* gas-phase reaction AsMe2(iPr) → AsMe2 + iPr: PBE0-D3(BJ) As-C distance to the leaving ligand in the reactant 1.983 Å, total Wiberg-Mayer bond order to the leaving ligand 0.93, relaxed force constant of the bond that breaks 226 N/m, Bader charge on the leaving ligand in the reactant -0.26 e, electronic dissociation energy to unrelaxed fragments 285 kJ/mol
* P21/c ZrO$_{2}$ with 3.12% of the cations replaced by Mg and 6.25% by Nb, zero pressure, one Zr$_{29}$Nb$_{2}$MgO$_{64}$ SQS: LDA mean static permittivity (at fixed strain) 20.3, lowest principal static permittivity (at fixed strain) 16.4, middle principal static permittivity (at fixed strain) 21.2, highest principal static permittivity (at fixed strain) 23.2